tetragonal NaRe2O6 (P4/mmm, No. 123) by DFT (r2SCAN) → energy change ΔE on sulphurisation with H2S -0.75 eV per H₂S